Computed values

thortveitite (Sc2Si2O7) [C2/m], +3% biaxial strain in the (100) plane
functional: rigid-ion Morse (force field)
energy relative to the unstrained structure: 19.70 meV atom⁻¹
mean biaxial stress (tension positive): 8.813 GPa

B3 AlSb, -1% biaxial strain in the (111) plane
functional: r²SCAN
energy relative to the unstrained structure: 2.329 meV atom⁻¹
mean biaxial stress (tension positive): -1.286 GPa